Computed values

DFT (PBEsol) gives Ag2CuSnS4 (space group #121) a formation energy of -0.24 eV atom⁻¹.

r2SCAN meta-GGA predicts that Mg2AsBiO6 (space group #146) (keeping the Mg2ScBiO6 lattice) has a second-order elastic constant C13 of 81.89 GPa, a second-order elastic constant C33 of 204.5 GPa, a second-order elastic constant C44 of 63.09 GPa, a ν (Hill average) of 0.289, a longitudinal acoustic velocity (polycrystalline average) of 6.055 km s⁻¹ and a S-wave velocity of the polycrystalline material of 3.300 km s⁻¹.